DFT results

Crystal & Space group & Theory & ε′(633 nm) & Dielectric loss factor ε″ at 633 nm wavelength \\
\hline
AlTa7N8 & Fm-3m & r2SCAN meta-GGA & -25 & 13 \\
LaGaN & R$\bar{3}$m & r2SCAN meta-GGA & 13 & 7.6 \\
CaPtAs & I4$_1$md & r2SCAN meta-GGA & 1.9 & 16 \\
Pt6AgAuB2 & P6/mmm, no. 191 & r2SCAN meta-GGA & -10 & 15 \\
YSc$_3$Zn$_2$ & Pmc2$_1$ & r2SCAN meta-GGA & -4.6 & 17 \\
eta-Ta2N3 & Pnma & r2SCAN meta-GGA & 11 & 7.0 \\
Ti$_6$TaAl$_5$ & Cmmm & r2SCAN meta-GGA & -0.35 & 29 \\
Y$_2$GeSe & I4$_1$/amd & r²SCAN+rVV10 & 4.5 & 9.9 \\
Ba$_4$Pd$_3$Si & Pmm2 & r2SCAN meta-GGA & 5.6 & 12 \\
Sr$_2$Pd$_3$GaGe$_4$ & P$\bar{4}$m2 & r2SCAN meta-GGA & -7.6 & 15 \\
V3Mo2Al & P4/mmm & r2SCAN meta-GGA & -3.0 & 34 \\
BaAu$_4$Al$_8$Si & P4mm & r2SCAN meta-GGA & 0.45 & 9.3 \\